We ran r2SCAN-D4//ωB97X-D3(BJ) on the gas-phase dissociative ionization e⁻ + AlMe(vinyl) → AlMe⁺ + C2H3 + 2 e⁻ (remark: not checked against measurements) and found that its thermochemical threshold Eth(0 K) is 9.90 eV.
When the gas-phase dissociative electron attachment e⁻ + ZrCpBr3 → ZrBr3 + Cp⁻ is calculated with PBE0-D3(BJ)//ωB97X-D3(BJ) (remark: not checked against measurements), the thermochemical threshold Eth(0 K) is 2.48 eV.